TiSiO4 (Cmmm), +2% uniaxial strain along [001]
functional: MACE-MPA-0 (machine-learned potential)
strain energy: 4.767 meV atom⁻¹
uniaxial stress (tension positive): 8.105 GPa

In3Ga3N4Sb2 (Cm), -1.5% biaxial strain in the (100) plane
functional: DFT-PBEsol
cell parameter a: 12.88 Å
cell length b: 3.418 Å
c: 10.09 Å
crystal density: 6.768 g/cm³
average nearest-neighbor distance ⟨dNN⟩: 2.126 Å
minimum first-shell distance around In: 2.139 Å

monoclinic Pt3NiSi4 (Pm, #6), under biaxial strain of +2% in the (001) plane, other dimensions fixed
functional: revPBE
density of electronic states g(E) within roughly 0.2 eV on either side of the Fermi level: 0.263 states/eV per atom

CaZn2P2 (P-3m1), +1% biaxial strain in the (0001) plane
functional: DFT (LDA)
harmonic mean of the directional hole effective masses: 0.224 m0
strain energy: 2.078 meV atom⁻¹
mean biaxial stress (tension positive): 1.840 GPa